Simulation summary

r²SCAN with HSE06 band edges run on BaGe4O9 in P321, Ge_i center (remark: further charges may be stable; The perfect crystal gains by a distortion that a defect or a carrier set off in another calculation, so it is probably unstable at 0 K, and these numbers are for the undistorted form) finished: (4+/2+) defect level above the top of the valence band = 2.12 eV, (4+/2+) defect level below the bottom of the conduction band = 3.08 eV, (2+/0) defect level above the top of the valence band = 4.09 eV, (2+/0) defect level below the bottom of the conduction band = 1.11 eV